{"formula": "Ca4Ba2LiNaN2", "sg": "Amm2, #38", "xc": "PET-OMAD-S (machine-learned potential)", "formation energy from the elements [eV atom⁻¹]": -0.43}